Calculated properties

r2SCAN gives H_i in a-InGaZnO4 (q = -1, d(H–Ga) = 1.59 Å, 2.07 Å, d_min(H···O) = 2.56 Å) (remark: a learned potential made the glass; this method's wavenumbers just missed their lab check) a highest harmonic wavenumber of H of 1762 cm-1 and a Bader charge of H of -0.43 e. r2SCAN gives H at an interstitial site in amorphous In-Zn oxide (In:Zn = 5:1 at. ratio) (defect charge state -1, H environment: 3 bonded In (1.92, 1.92, 2.10 Å), nearest O (2.35 Å)) (remark: a learned potential made the glass; this method's wavenumbers just missed their lab check) a highest harmonic wavenumber of H of 1454 cm-1 and a Bader charge of H of -0.48 e.